crystal	case	method	remark	dissociation energy into 2 separate interstitial F atoms 4.8 Å into amorphous Al<sub>2</sub>O<sub>3</sub> (positive if bound), Fermi level at the valence band maximum of amorphous In<sub>3</sub>GaZn<sub>2</sub>O<sub>8</sub> [eV]	BE (positive if bound) vs. 2 separate interstitial F 4.8 Å into a-Al<sub>2</sub>O<sub>3</sub>, E<sub>F</sub> at the a-In<sub>3</sub>GaZn<sub>2</sub>O<sub>8</sub> gap centre [eV]	E<sub>b</sub> (positive = bound) vs. 2 isolated interstitial F atoms 4.8 Å into a-Al<sub>2</sub>O<sub>3</sub>, E<sub>F</sub> at the CBM of a-In<sub>3</sub>GaZn<sub>2</sub>O<sub>8</sub> [eV]
defect complex V_O + 2 F near the heterointerface of an amorphous Al<sub>2</sub>O<sub>3</sub> film on amorphous In<sub>3</sub>GaZn<sub>2</sub>O<sub>8</sub>	d<sub>int</sub> = 0.4 Å (in a-Al<sub>2</sub>O<sub>3</sub>, from interface #1)	HSE06	one site in one model; a lower structure may be missing; not checked against measurements	1.08	1.08	1.08